DFT results

Ba2YAg5S6 in C2/m, +0.5% biaxial strain in the (010) plane; GGA-PBEsol; longest distance from S to its first shell of neighbours 3.242 Å; strain normal to the (010) plane -0.413 %
BaLaAgS3 in Cmcm, #63, +1.5% uniaxial strain along [001]; HSE06; longest distance from S to its first shell of neighbours 3.138 Å; mean transverse strain -0.327 %
CsPSSe2 in Immm, #71; HSE06; longest distance from S to its first shell of neighbours 2.141 Å
TlInS in Cmcm, -2.4% biaxial strain in the (001) plane; r²SCAN; longest distance from S to its first shell of neighbours 2.578 Å; strain normal to the (001) plane 0.158 %
α-CdSO4 in Pmn21, at 2 GPa; r²SCAN; longest distance from S to its first shell of neighbours 1.479 Å; change in volume -2.641 %
Pb2MgSSe2 in Imm2, #44, +1.5% uniaxial strain along [100]; r²SCAN; longest distance from S to its first shell of neighbours 3.107 Å; mean transverse strain -0.417 %
SbNS2Cl6 in Immm, #71, at 2 GPa; HSE06+D3; longest distance from S to its first shell of neighbours 1.473 Å; change in volume -12.83 %
ordered HgSe0.75S0.25 in Amm2, #38, -1.5% uniaxial strain along [010]; r²SCAN; longest distance from S to its first shell of neighbours 2.642 Å; mean transverse strain 0.507 %
Cd2Zn3S3Se2 in Imm2, +3% biaxial strain in the (010) plane; r²SCAN; longest distance from S to its first shell of neighbours 2.572 Å; strain normal to the (010) plane -2.294 %
ZnGa2STe2Se in P1, #1, -0.8% biaxial strain in the (100) plane; r²SCAN; longest distance from S to its first shell of neighbours 2.378 Å; strain normal to the (100) plane 0.609 %
SnWMoS6 in Cm, -1% uniaxial strain along [010]; r2SCAN+D3(BJ); longest distance from S to its first shell of neighbours 2.622 Å; mean transverse strain 0.195 %
HfZrS3Se in Pm, +2% uniaxial strain along [001]; HSE06+D3; longest distance from S to its first shell of neighbours 2.578 Å; mean transverse strain -0.357 %
bismuthinite (Bi2S3) in Pnma, +1.5% biaxial strain in the (100) plane; r2SCAN+D3(BJ); longest distance from S to its first shell of neighbours 3.031 Å; strain normal to the (100) plane -1.341 %
TiTeSe2S2 in P-1, +2.4% biaxial strain in the (100) plane; r2SCAN+D3(BJ); longest distance from S to its first shell of neighbours 2.650 Å; strain normal to the (100) plane -0.909 %
orthorhombic SiS2 in Ibam, #72, -1.5% uniaxial strain along [010]; r2SCAN+D3(BJ); longest distance from S to its first shell of neighbours 2.129 Å
YSF in Pnma, #62, -1% biaxial strain in the (001) plane; r²SCAN; longest distance from S to its first shell of neighbours 3.049 Å; strain normal to the (001) plane 0.411 %